Task: estimate the r²SCAN result for TmVO4 [I41/a].
Answer: ρ 6.94 g/cm3 and energy above the convex hull of competing phases 22 meV/atom

Q: What does r²SCAN give for Al2Mn3Ge [C2/m, No. 12]?
A: The ρ is 5.82 g/cm3, the energy above the convex hull of competing phases is 21 meV/atom, the cohesion energy is 3.70 eV per atom and the N(EF) is 0.41 per eV per atom.

As measured, LiBO2 (P21/c) has a density of 2.18 g/cm³.
Task: estimate the r²SCAN result for tetragonal LiBO2.
Answer: ρ 2.90 g/cm3, energy above the convex hull of competing phases -25 meV/atom and cohesion energy 5.92 eV per atom

Q: What does r²SCAN give for double perovskite NbScBa2O6?
A: The ρ is 6.04 g/cm3, the energy above the convex hull of competing phases is -88 meV/atom and the cohesion energy is 6.58 eV per atom.